evGW0@r2SCAN predicts that Mg2C3 (C2/m) has a calculated largest spacing between adjacent energy levels near the Fermi level of 2.801 eV and a calculated highest occupied to lowest unoccupied eigenvalue gap of 2.801 eV.

DFT-PBEsol gives BaCa<sub>2</sub>Mg<sub>2</sub>In<sub>2</sub> (11-20) (R-3m) (film thickness 12.7 Å) a WF of 3.4 eV.